First-principles data

Task: estimate the r²SCAN result for Hf1 Ho1 Pt6 (#123).
Answer: bulk modulus 219 GPa

Task: estimate the r²SCAN result for Ge3 Y1 (#63).
Answer: bulk modulus 81 GPa

Q: What does r²SCAN give for Co1 Ga1 Th1 (#129)?
A: The bulk modulus is 78 GPa.

Q: What does r2SCAN+rVV10 give for Cs1 Ir2 Pt1 Te6 (#162)?
A: The bulk modulus is 25 GPa.